First-principles data

At the rev-vdW-DF2 level, one substitutional Hf at a first-layer Si site on Mo/Si-terminated MoSi2(110) in its tetragonal form (remark: this method missed its lab check on pure metals) shows a substitutional energy of Hf at the Si site (μ_Hf and μ_Si from the pure solids) of 0.03 eV and an impurity segregation energy, E(this site) − E(same site type 4.5 Å deep) of -1.48 eV.

At the r²SCAN+rVV10 on rescaled rev-vdW-DF2 geometries level, Nb on one Si site 5.1 Å below the Si-terminated C49-TiSi2(021) surface (axes labelled so that a < c < b) (remark: the same calculation in rev-vdW-DF2 missed its lab check on pure metals; the real surface would probably be partly covered by its own adatoms) shows a substitutional energy of Nb at the Si site (μ_Nb and μ_Si from the pure solids) of 2.22 eV.

According to r²SCAN+rVV10 on rescaled rev-vdW-DF2 geometries, the NiSi(010) slab with one Sc atom substituted at the Si site 1.6 Å below its Ni/Si-terminated surface (lattice parameters b < a < c) (remark: the same calculation in rev-vdW-DF2 missed its lab check on pure metals) has a substitutional energy of Sc at the Si site (μ_Sc and μ_Si from the pure solids) of 0.07 eV and an impurity segregation energy, E(this site) − E(same site type 5.0 Å deep) of -0.28 eV.

At the r²SCAN+rVV10 on rescaled rev-vdW-DF2 geometries level, Ir in place of one Al atom 4.0 Å below the Al-terminated Al3Ti(110) surface (Ir relaxes off the site) (remark: the same calculation in rev-vdW-DF2 missed its lab check on pure metals) shows a substitutional energy of Ir at the Al site (μ_Ir and μ_Al from the pure solids) of 0.26 eV.